Simulation summary

Cd1 Ge1 O4 Rb2 (I-4) was studied in MACE-MPA-0 (machine-learned potential) (remark: without LO-TO splitting), where its highest phonon wavenumber at q = 0 (without LO–TO splitting) equals 699 cm⁻¹.
Na2 O3 S1 (P21/c) was studied in SevenNet-0 (machine-learned potential) (remark: without LO-TO splitting), where its highest phonon wavenumber at q = 0 (without LO–TO splitting) equals 933 cm⁻¹.